Simulation summary

Calculations on a neutral Zr interstitial in Zr3V2Ge3 (P63/mcm) (32-atom cell, from the pure elements) with LDA (remark: doubtful: it includes the strain energy of another functional's geometry) yield an E_form of 2.50 eV.
With r²SCAN, we obtain for a neutral vacant Sb site (Vac_Sb) in LiMnSb (#129) (24-atom cell, μi = μi(pure element)) an E_form of 3.49 eV.
With PET-MAD-S 1.6 (machine-learned potential), we obtain for a neutral vacant P site (Vac_P) (site 2 of 2) in GaAl₆P₃As₄ (#2) (28-atom cell, μi = μi(pure element)) an E_form of 0.64 eV.
Calculations on a neutral vacant Nb site (Vac_Nb) (14-fold site) in Nb₃Ru₄Ga (#166) (32-atom cell, μi = μi(pure element)) with HSE06 (remark: doubtful: it includes the strain energy of another functional's geometry) yield an E_form of 0.92 eV.
With MACE-MPA-0+D3(BJ) (machine-learned potential), we obtain for a neutral Ca-on-Sr antisite (Ca_Sr) in SrCaSi (#216) (24-atom cell, μi = μi(pure element)) an E_form of -0.13 eV.
Calculations on a neutral vacant Te site (Vac_Te) (site 1 of 6) in Cd₄HgZnTe₆ (#8) (36-atom cell, μi = μi(pure element)) with BLYP (remark: doubtful: it includes the strain energy of another functional's geometry) yield an E_form of 1.67 eV.
Calculations on a neutral C vacancy (site 2 of 5) in TaNbC2 (P-1) (32-atom cell, from the pure elements) with PET-MAD-S 1.6 (machine-learned potential) yield an E_form of 0.41 eV.
With optB86b-vdW, we obtain for a neutral La-on-Rh antisite (La_Rh) in La₅Rh₂Ge (#69) (32-atom cell, μi = μi(pure element)) (remark: doubtful: it includes the strain energy of another functional's geometry) an E_form of 2.71 eV.
Calculations on a neutral vacant Pd site (Vac_Pd) in RhPdCu₆ (#123) (32-atom cell, μi = μi(pure element)) with r²SCAN yield an E_form of 1.79 eV.
With LDA, we obtain for a neutral As-on-Bi antisite (As_Bi) (3-fold site) in Bi₄As₂S₃ (#164) (36-atom cell, μi = μi(pure element)) (remark: doubtful: it includes the strain energy of another functional's geometry) an E_form of 0.81 eV.
Calculations on a neutral Ti-on-Ga antisite in Ti3GaC (Cmmm) (30-atom cell, from the pure elements) with AM05 (remark: doubtful: it includes the strain energy of another functional's geometry) yield an E_form of 1.37 eV.
With AM05, we obtain for a neutral Ga-on-Zr antisite (11-fold site) in Zr5Ga2Sb (Fmmm) (32-atom cell, from the pure elements) (remark: doubtful: it includes the strain energy of another functional's geometry) an E_form of 1.07 eV.